Computed values

r2SCAN meta-GGA run on lanthanum magnesium titanium oxide La2MgTiO6 (space group R-3, #148) finished: D_calc = 6.10 g/cm3